{"formula": "amorphous In-Ga-Zn oxide (In:Ga:Zn = 4:1:1)", "case": "O atom (bonded to 2 In and 1 Ga; 3.33 Å from the defect) at interstitial H (charge -1; as H on metal; nearest metals Zn at 1.6 Å, In at 1.9 Å, Ga at 2.8 Å, In at 2.9 Å and Ga at 3.0 Å)", "xc": "LAK on r2SCAN geometries", "remark": "such values missed their lab check; a learned potential made the glass; usually not the lowest form at this charge; includes a lasting rearrangement of the glass", "quadrupole coupling C_Q of ¹⁷O [MHz]": 2.15}
{"formula": "amorphous Ga-Zn oxide (Ga:Zn = 5:1)", "case": "O atom (neighbours Ga at 1.82 Å (which has 4 O), Ga at 1.84 Å (5 O), Ga at 2.31 Å (5 O); 3.41 Å from the defect) at an O vacancy holding one H (charge +1; as H on metal; the missing O was bonded to 3 Ga; nearest metals Ga at 1.6 Å, Ga at 1.9 Å, Ga at 2.3 Å, Ga at 3.2 Å and Ga at 3.6 Å)", "xc": "r2SCAN", "remark": "such values missed their lab check; a learned potential made the glass; includes a lasting rearrangement of the glass", "quadrupole coupling C_Q of ¹⁷O [MHz]": 5.54, "field-gradient asymmetry η": 0.44}
{"formula": "a-InGaO (In:Ga = 1:5)", "case": "O atom (bonded to 4 Ga; to 3 Ga without the defect; 2.89 Å from the defect) at an O vacancy holding one H (charge -1; as H on metal; the missing O was bonded to 1 In and 2 Ga; nearest metals Ga at 1.7 Å, In at 1.9 Å, Ga at 2.1 Å, Ga at 3.1 Å and Ga at 3.6 Å)", "xc": "r2SCAN", "remark": "such values missed their lab check; a learned potential made the glass; metals trap two of the electrons, and in HSE06 such forms are almost never as stable as charge +1", "quadrupole coupling C_Q of ¹⁷O [MHz]": -2.76, "field-gradient asymmetry η": 0.65}
{"formula": "amorphous In-Ga-Zn oxide (In:Ga:Zn = 3:2:1)", "case": "O atom (bonded to 3 In and 1 Ga; 2.68 Å from the defect) at an O vacancy holding one H (charge -1; as H on metal; the missing O was bonded to 3 In; nearest metals In at 1.9 Å, In at 2.0 Å, In at 2.4 Å, In at 3.0 Å and Ga at 3.5 Å)", "xc": "LAK on r2SCAN geometries", "remark": "such values missed their lab check; a learned potential made the glass; metals trap two of the electrons, and in HSE06 such forms are almost never as stable as charge +1; the sign means little, as η is near 1", "quadrupole coupling C_Q of ¹⁷O [MHz]": -1.82}